crystal  space group  theory  lowest optical phonon frequency ω_opt(Γ) in r2SCAN (< 0 if imaginary) [cm^-1]  ω_max(Γ) (r2SCAN, no LO-TO splitting) [cm^-1]  lowest cell-doubling phonon frequency (r2SCAN, negative if imaginary) [cm^-1]  wavenumber of the largest imaginary mode at the r²SCAN level (written as negative, 0 if absent) [cm^-1]  maximum phonon frequency (r2SCAN) [cm^-1]
Ca1 Ge1 Se2  No. 166  r2SCAN, harmonic  1  220  -23  -39  256